compound	case	theory	remark	activation barrier from the adsorbed reactant [eV]
the reaction CH3CH2OH* → CH3CH2O* + H* on Ir(111) precovered with 1.9 (Cp) per nm²	1.61 nm² cell	RPBE//rev-vdW-DF2	the layer has a lower arrangement that the search missed; the reactant is unbound in this method, so this means little	0.70